{"formula": "O vacancy near the interface of monoclinic-phase HfO₂(001) on an amorphous SiO₂ layer", "case": "distance from interface 2 into m-HfO₂: 3.5 Å, site bonded to 3 hafnium atoms", "xc": "TASK", "remark": "one site in one model; a nearby site is lower; a lower state of another sort isn't counted; the same calculation in HSE06 missed its lab check", "trap energy above the monoclinic HfO₂ valence band, +1/0 transition [eV]": 3.75}